formula & symmetry & case & method & remark & result \\
\hline
TiNiCu₂ & I4/mmm & - & r2SCAN & - & modulus of rigidity 65 GPa; E-modulus 173 GPa \\
LiZn₃S₃Cl & Pmn2₁ & - & HSE06 & - & computed smallest valence-to-conduction band separation at the same k-point 3.69 eV \\
Ba₃VO₅ & I4/mcm & - & r2SCAN+U & - & ΔEf -2.9 eV atom⁻¹ \\
KBa₇Sr₇Cm(O₂)₁₆ & P1 & - & r2SCAN & - & bulk modulus 76 GPa \\
Sc19Ti13N32 & R32 & neutral N vacancy, N-rich & r2SCAN & - & defect formation energy 3.9 eV \\
Li2Mg2Hg3Al2S9 & P1 & - & r2SCAN+rVV10 & - & bulk modulus 55 GPa \\
Si₃₅C₃₇ & P3m1 & - & HSE06 & - & crystal density 3.25 g/cm^3; ΔE vs. competing phases 46 meV atom⁻¹ \\
ordered MgSn₀.₅Si₀.₅P₂ & Pc & (230) face & r2SCAN+rVV10 & may be polar & surface energy per unit area 1.0 J/m² \\
Lu₂HfSnS₆ & C2/m & (001) face, alternative termination & r2SCAN+rVV10 & may be polar & surface energy per unit area 0.5 J/m² \\
langasite-type strontium gallium germanate & - & - & r2SCAN & - & modulus of rigidity 56 GPa; E-modulus 144 GPa \\
MnFe₃AuN₄ & Cm & - & r2SCAN & - & crystal density 7.57 g/cm^3; cohesive energy per atom 4.51 eV atom⁻¹; density of states at the Fermi level 0.466 per eV per atom \\
Mg₂Nb₂CSe₂Cl₂ & P3̄m1 & - & optB86b-vdW & - & crystal density 4.83 g/cm^3; ΔE vs. competing phases 99 meV atom⁻¹; density of states at the Fermi level 0.13 per eV per atom \\